formula; case; method; remark; result
[Ce(OH)₄(H₂O)₂] dissolved in water; dist. oct., spin mult. 1; B3LYP-D4/C-PCM with no outer waters; -; "O-H bond distance (most positive H) 0.971 Å; zero-point energy 238.8 kJ mol⁻¹; cerium coordination number (CN) 6"
[TiCl(H₂O)₅]³⁺ complex in water; octahedral structure, 2S + 1 = 1; B3LYP-D4/C-PCM with no outer waters; -; "O-H bond distance (most positive H) 0.977 Å; zero-point energy 329.8 kJ mol⁻¹; titanium coordination number (CN) 6"
[Zn(C₇H₅O₂)(H₂O)₅]⁺ in aqueous solution; "octahedral, singlet, ligand bound by 1 carboxyl O; ligand, in any protonation state: benzoate"; B3LYP-D4/C-PCM with no outer waters; -; "O-H bond distance (most positive H) 0.971 Å; zero-point energy 594.4 kJ mol⁻¹; zinc coordination number (CN) 6"
aqueous [CeF3(OH)]⁻; tetrahedral, doublet; B3LYP-D4/C-PCM with no outer waters; -; "O-H bond distance (most positive H) 0.968 Å; zero-point energy 36.1 kJ mol⁻¹; cerium coordination number (CN) 4"
aqueous [PbCl₄(H₂O)]²⁻ ion; roughly square pyramidal, singlet; B3LYP-D4/C-PCM with no outer waters; -; "O-H bond distance (most positive H) 0.982 Å; zero-point energy 69.1 kJ mol⁻¹; lead coordination number (CN) 5"
aqueous [NiF₄(H₂O)₂]²⁻ ion; distorted octahedral, triplet; B3LYP-D4/C-PCM with no outer waters; a species may have a lower form; "O-H bond distance (most positive H) 0.970 Å; zero-point energy 142.7 kJ mol⁻¹; nickel coordination number (CN) 6"
aqueous [Cr(OH)2(H2O)3]; square pyramidal, quintet; B3LYP-D4/C-PCM with no outer waters; -; "O-H bond distance (most positive H) 0.971 Å; zero-point energy 251.2 kJ mol⁻¹; chromium coordination number (CN) 5"
[Cu(C₅H₇O₂)(H₂O)] dissolved in water; "distorted T-shaped, singlet, ligand bound by 2 carbonyl O; ligand, in any protonation state: acetylacetonate"; B3LYP-D4/C-PCM with no outer waters; -; "O-H bond distance (most positive H) 0.971 Å; zero-point energy 354.1 kJ mol⁻¹; copper coordination number (CN) 3"
[In(OH)₃(H₂O)₃] dissolved in water; octahedral structure, 2S + 1 = 1; B3LYP-D4/C-PCM with no outer waters; -; "O-H bond distance (most positive H) 0.972 Å; zero-point energy 285.1 kJ mol⁻¹; indium coordination number (CN) 6"
aqueous [SbOCl₂(OH)₃]²⁻ ion; octahedral structure, 2S + 1 = 1; B3LYP-D4/C-PCM with no outer waters; -; "O-H bond distance (most positive H) 0.971 Å; zero-point energy 113.5 kJ mol⁻¹; antimony coordination number (CN) 6"
[Fe(NH₂OH)(H₂O)₅]²⁺(aq); "octahedral, quintet, ligand bound by 1 O on N, protonated at amine N; ligand, in any protonation state: hydroxylamine"; B3LYP-D4/C-PCM with no outer waters; -; "O-H bond distance (most positive H) 0.971 Å; zero-point energy 432.9 kJ mol⁻¹; iron coordination number (CN) 6"
aqueous [Zn(C₃H₂O₄)₂(H₂O)]²⁻ ion; "trigonal bipyramidal, singlet, ligand bound by 4 carboxyl O; ligand, in any protonation state: malonate"; B3LYP-D4/C-PCM with no outer waters; -; "O-H bond distance (most positive H) 0.971 Å; zero-point energy 347.4 kJ mol⁻¹; zinc coordination number (CN) 5"